Ge3 Sb2 Se3 Te3 [Cm, #8] / r2SCAN+rVV10+SOC / DOS within ~0.4 eV of E_F 0.185 states/eV per atom
Ca4Mg6ZnIn3 [P1] / DFT-HSE06 / DOS within ~0.4 eV of E_F 0.436 states/eV per atom / energy relative to the composition-weighted average of Ca2Mg3Zn2 and Ca2Mg3In2 in their C2/m forms 0.676 meV per atom
Mo1 Ru1 Ta1 Ti1 [F-43m, #216] / r2SCAN+SOC / DOS within ~0.4 eV of E_F 0.657 states/eV per atom
Rh5 Ti6 V1 [C2/m, #12] / DFT-r2SCAN / DOS within ~0.4 eV of E_F 0.850 states/eV per atom
Ti2NiB2 [P4/mbm], Al substituting for Ni, 1 in 8 / DFT-HSE06 / DOS within ~0.4 eV of E_F 0.320 states/eV per atom
Fe6SnSi [P4/mmm], Mn substituting for Fe (8-fold site), 1 in 24 / DFT-PBEsol / DOS within ~0.4 eV of E_F 0.928 states/eV per atom / spin polarization P close to the Fermi level -7.57 % / total magnetization of the cell 42.13 Bohr magnetons / maximum local spin moment 2.663 Bohr magnetons
cubic Laves phase NbCr2 / DFT-PBEsol / DOS within ~0.4 eV of E_F 1.132 states/eV per atom
Ni6 Sn1 Y12 [Im-3, #204] / DFT-PBEsol / DOS within ~0.4 eV of E_F 0.839 states/eV per atom